Simulation summary

Task: estimate the PBEsol ΔSCF on r2SCAN+rVV10 geometries result for a surface Co atom (bonded to 7 Si, and to N of the adsorbate; 0.6 Å below the adsorbate-free surface's top heavy atom) beside intact adsorbed N2O on clean Si-Co-Si trilayer-terminated CoSi2(111) (at a coverage of 0.91/nm²) (remark: its lab check passed, but had no case like this; its calibration, in a metal, may not carry over; at best metastable, as a reacted form is lower).
Answer: Co 2p3/2 core-level binding energy relative to EF (calibrated against one experimental peak) 778.66 eV

Task: estimate the r2SCAN ΔSCF on r2SCAN+rVV10 geometries result for a surface Co atom (bonded to 12 Co; 1.9 Å below the surface's top heavy atom; one of 16 alike) of clean Co(0001) surface (remark: its calibration, in a metal, may not carry over; about the mean of a spin-split line).
Answer: Co 2p3/2 core-level binding energy relative to EF (calibrated against one experimental peak) 778.47 eV